With ωB97X-D3(BJ), we obtain for gaseous Nb(NtBu)F3⁻ (doublet, anion of: (tert-butylimido)trifluoroniobium) a widest angle at niobium between Nb–F and Nb–N bonds of 134 °.